compound  symmetry  case  functional  result
CuRh₄Zr₅  P4/mmm  (110) face, 9.3 Å film  r2SCAN  mean nearest-neighbor separation 2.715 Å; slab thickness between the outermost nuclei 7.151 Å; shortest nearest-neighbor distance 2.643 Å
ScYLa₂  R3m  (112̄0) face, 7.0 Å film  r2SCAN  mean nearest-neighbor separation 3.357 Å; slab thickness between the outermost nuclei 5.816 Å; shortest nearest-neighbor distance 3.171 Å
IrThSi₃  I4mm  (100) face, 6.4 Å film  r2SCAN  mean nearest-neighbor separation 2.492 Å; slab thickness between the outermost nuclei 4.534 Å; shortest nearest-neighbor distance 2.271 Å
Ta₄ZrC₅  I4/mmm  (110) face, 9.0 Å film  r2SCAN  mean nearest-neighbor separation 2.147 Å; slab thickness between the outermost nuclei 6.929 Å; shortest nearest-neighbor distance 2.032 Å
SnO2  Pnma  (001) surface, 5.6 Å film  HSE06  mean nearest-neighbor separation 2.021 Å; slab thickness between the outermost nuclei 4.929 Å; shortest nearest-neighbor distance 1.955 Å
Al₃PtY₃Ge₂  P6̄2m  (101̄0) face, 12.0 Å film  r2SCAN  mean nearest-neighbor separation 2.743 Å; slab thickness between the outermost nuclei 10.93 Å; shortest nearest-neighbor distance 2.584 Å
AgPdSrAs₂  P4/nmm  (100) face, 6.6 Å film  r2SCAN  mean nearest-neighbor separation 2.679 Å; slab thickness between the outermost nuclei 4.991 Å; shortest nearest-neighbor distance 2.437 Å
Y2Cu2Ga  Immm  (100) surface, 6.2 Å film  r2SCAN  mean nearest-neighbor separation 2.647 Å; slab thickness between the outermost nuclei 4.105 Å; shortest nearest-neighbor distance 2.392 Å
CoPTe  P2₁/c  (110) face, 12.2 Å film  PBEsol  mean nearest-neighbor separation 2.269 Å; slab thickness between the outermost nuclei 11.81 Å; shortest nearest-neighbor distance 2.051 Å
Ni₂LaSbN  Cmcm  (100) face, 3.8 Å film  r2SCAN  mean nearest-neighbor separation 2.048 Å; slab thickness between the outermost nuclei 2.435 Å; shortest nearest-neighbor distance 1.823 Å
Zn₃Rh₄Sb  I4/mmm  (100) face, 6.5 Å film  r2SCAN  mean nearest-neighbor separation 2.568 Å; slab thickness between the outermost nuclei 4.639 Å; shortest nearest-neighbor distance 2.526 Å
WMnNi2  I4/mmm  (100) surface, 7.1 Å film  PBEsol  mean nearest-neighbor separation 2.448 Å; slab thickness between the outermost nuclei 5.739 Å; shortest nearest-neighbor distance 2.372 Å
CuAgSr  I4̄m2  (100) face, 4.3 Å film  r2SCAN  mean nearest-neighbor separation 2.691 Å; slab thickness between the outermost nuclei 2.856 Å; shortest nearest-neighbor distance 2.357 Å
GaIrFe  P6̄2m  (101̄0) face, 10.3 Å film  PBEsol  mean nearest-neighbor separation 2.528 Å; slab thickness between the outermost nuclei 8.833 Å; shortest nearest-neighbor distance 2.430 Å
ZnCdBeTe₃  P3m1  (112̄0) face, 6.4 Å film  HSE06  mean nearest-neighbor separation 2.542 Å; slab thickness between the outermost nuclei 5.084 Å; shortest nearest-neighbor distance 2.371 Å
Ag₂F₅  C2/c  (100) face, 13.5 Å film  PBEsol  mean nearest-neighbor separation 2.002 Å; slab thickness between the outermost nuclei 11.88 Å; shortest nearest-neighbor distance 1.949 Å
Mg₂Ba₃As₄  C2/m  (010) face, 9.1 Å film  r2SCAN  mean nearest-neighbor separation 2.762 Å; slab thickness between the outermost nuclei 7.085 Å; shortest nearest-neighbor distance 2.421 Å
SnHfS₂Te₂  P2/m  free-standing 2D crystal, 1 layer  r2SCAN+D3(BJ)  mean nearest-neighbor separation 2.661 Å; distance between the outermost atomic planes 3.769 Å; a 3.762 Å; b 6.722 Å
IrNb  P4/mmm  (101) face, 11.4 Å film  r2SCAN  mean nearest-neighbor separation 2.674 Å; slab thickness between the outermost nuclei 9.384 Å; shortest nearest-neighbor distance 2.659 Å
MnFe3PtPd  Pmm2  (110) surface, 4.3 Å film  r2SCAN  mean nearest-neighbor separation 2.515 Å; slab thickness between the outermost nuclei 2.887 Å; shortest nearest-neighbor distance 2.396 Å
Ni₄Co₄Mn  I4/mmm  (100) face, 3.7 Å film  PBEsol  mean nearest-neighbor separation 2.331 Å; slab thickness between the outermost nuclei 2.332 Å; shortest nearest-neighbor distance 2.245 Å
Zr₅S₂  C2/c  (001) face, 12.7 Å film  r2SCAN  mean nearest-neighbor separation 2.604 Å; slab thickness between the outermost nuclei 11.66 Å; shortest nearest-neighbor distance 2.540 Å
Cd5S3Te2  Imm2  (100) surface, 8.6 Å film  HSE06  mean nearest-neighbor separation 2.554 Å; slab thickness between the outermost nuclei 7.469 Å; shortest nearest-neighbor distance 2.475 Å
Zr₂ScMg  Pmm2  (110) face, 10.3 Å film  r2SCAN  mean nearest-neighbor separation 3.039 Å; slab thickness between the outermost nuclei 7.938 Å; shortest nearest-neighbor distance 2.953 Å